compound; space group; case; method; remark; κ_lat perpendicular to c at 300 K [W/(m·K)]; lattice contribution to the thermal conductivity in the c direction at 300 K [W/(m·K)]
4H-silicon carbide; P63mc; point defect Zn_{i}, 4H structure, charge state +2, electron-phonon scattering not included, defect density 1e20 cm^-3; HSE06 (partly with r2SCAN force constants) + T-matrix and Boltzmann transport; "the same calculation in r2SCAN missed its lab check on dopants that give free carriers; the defect's scattering is probably a little low"; 188; 166